DFT results

Calculations on an O atom (bonded to 2 In, 1 Ga and 1 Zn at 1.84 to 2.35 Å) in melt-quenched amorphous InGaZnO<sub>4</sub> (quench rate 270 K/ps) (quenched structure 4, no defects) with HSE06 on r2SCAN geometries (remark: such values missed their lab check; a learned potential made the glass) yield a ¹⁷O C_Q of -1.94 MHz.
With r2SCAN+rVV10, we obtain for scandium-doped o-Hf<sub>0.5</sub>Zr<sub>0.5</sub>O<sub>2</sub> (Pbcn), dopant content 6.25% of cation sites, compensating oxygen-vacancy content 1.56% of oxygen sites (epitaxially strained to the (001) plane of the polar phase at -3% biaxial strain, in its own lowest-energy orientation, single Hf<sub>15</sub>Zr<sub>15</sub>Sc<sub>2</sub>O<sub>63</sub> SQS) (remark: not checked against measurements) a pseudocubic short-axis length of 4.889 angstrom, an intermediate pseudo-cubic cell parameter of 5.084 angstrom and a max(a<sub>pc</sub>, b<sub>pc</sub>, c<sub>pc</sub>) of 5.767 angstrom.
With harmonic transition-state theory on optB88-vdW//rev-vdW-DF2, we obtain for the surface reaction AlHCl_ads → AlH_ads + Cl_ads on single-crystal Co(0001) (remark: the same calculation in rev-vdW-DF2 missed its lab check on barriers; the saddle is mainly another motion than the bond's breaking) a log10 of the forward rate constant in s⁻¹ at 200 °C of 12.1, a log10 of the forward rate constant in s⁻¹ at 300 °C of 12.1, a log10 of the forward rate constant in s⁻¹ at 400 °C of 12.1 and a log10 of the site-normalized backward rate constant in s⁻¹ at unit coverages, 300 °C of 10.6.
Calculations on an O vacancy near the interface of amorphous Al2O3 on amorphous SiO2 (2.6 Å into the amorphous Al2O3 from interface 1, at a site bonded to 3 Al) with r²SCAN (remark: one site in one model; shallow levels aren't counted; a nearby site is lower; a lower state of another sort isn't counted; a lower structure may be missing) yield a stable defect charge at E<sub>F</sub> − E<sub>V</sub> = 0, with E<sub>V</sub> that of a-Al<sub>2</sub>O<sub>3</sub> of 2 e and a thermodynamically stable charge state for E<sub>F</sub> at the a-Al<sub>2</sub>O<sub>3</sub> CBM of 0.00 e.
With ωB97M(2)//PBE0-D3(BJ), we obtain for the gas-phase reaction OsCp2 + HF → OsCpF + CpH (remark: not checked against measurements; the saddle lies below the separated products; the barrier from the reactants' complex may be much higher) an enthalpy of activation at 298 K (one step, relative to separated reactants) of 207.1 kJ/mol.
Calculations on rutile TiO<sub>2</sub> ((111) film strained 50% of the way to the lattice of SnO2, space group Cc, the ideal rutile cell's axes a ≤ b) with PBEsol (remark: not checked against measurements; the cell is polar, so this may be a frozen ferroelectric's response; undoped rutile TiO2 comes out much too soft) yield a P<sub>ion</sub> (formal charges) of 20.4 μC/cm².
With PBEsol on rescaled r2SCAN geometries, we obtain for H trapped at a vacancy of Al in TiAlN2 (space group I41/amd) (H next to 1 N, one Ti atom moved from its own site to a site of Al, including the vacancy's formation, H taken from H2 gas, removed Al referred to the pure element) (remark: not checked against measurements) an E<sub>sol</sub> (no ZPE) of 1.61 eV and an energy of dissolution (r2SCAN ZPVE included) of 1.78 eV.
With rev-vdW-DF2//r2SCAN+rVV10, we obtain for the reaction [C4H4N]* + Ru(tmm)(CO)3 → [C4H4N]Ru(tmm)(CO)2* + CO (Ru(tmm)(CO)3 = tricarbonyl(trimethylenemethane)ruthenium) at a full inhibitor layer of pyrrole (bound by pyrrole → C4H4N* + ½ H2; 3.9 per nm²), less one molecule per cell, on bare TiN(100) (1.78 nm² cell) (remark: not checked against measurements) a ΔE, separated reactants → adsorbed products of 0.66 eV and an E(separated products) − E(separated reactants) of 0.24 eV.
With HSE06 (relaxed in HSE06), we obtain for a water interstitial (H2O or 2 OH) in amorphous In-Ga-Zn oxide of atomic ratio In:Ga:Zn = 10:1:1 (at a site beside a void where it rests at charge 0 as two hydroxyls, with O bonded to In at 2.12 Å, In at 2.29 Å, In at 2.30 Å, and O bonded to In at 2.09 Å, In at 2.14 Å, Fermi level at the conduction band minimum, against water vapour) (remark: a learned potential made the glass; not checked against measurements, and a related check on crystals missed; without dispersion; one site in one model) an E<sub>f</sub> (q = 0) of -0.98 eV.
With r2SCAN+rVV10, we obtain for wurtzite ZnO with Na on 25% of the cation sites and Ga on 25% of the cation sites (stress-free, one quasi-random Zn24Na12Ga12O48 cell) (remark: not checked against measurements) a lattice constant a of 3.299 angstrom and a c of 5.230 angstrom.
With ωB97M-V//ωB97X-D3(BJ), we obtain for gaseous RuCl3Br (name: bromotrichlororuthenium) (remark: a ground state's spin is unsure) a Ru 4d contribution to the orbital from which the electron is removed in vertical ionisation of 54 %, a Cl 3p contribution to the orbital from which the electron is removed in vertical ionisation of 30 %, a Br 4p contribution to the orbital from which the electron is removed in vertical ionisation of 15 % and an rms radius of the orbital vacated by ionization without geometry relaxation of 1.8 angstrom.
With PBEsol, we obtain for Y-doped tetragonal (P42/nmc) Hf<sub>0.5</sub>Zr<sub>0.5</sub>O<sub>2</sub> with Y on 6.25% of cation sites and compensating vacancies on 1.56% of O sites (epitaxially strained to the (001) plane of the polar phase at 0% biaxial strain, in its own lowest-energy orientation, single Hf<sub>15</sub>Zr<sub>15</sub>Y<sub>2</sub>O<sub>63</sub> SQS) (remark: not checked against measurements; the tetragonal cell is distorted, and is tetragonal only on average) a pseudocubic short-axis length of 5.050 angstrom, an intermediate pseudo-cubic cell parameter of 5.088 angstrom and a max(a<sub>pc</sub>, b<sub>pc</sub>, c<sub>pc</sub>) of 5.253 angstrom.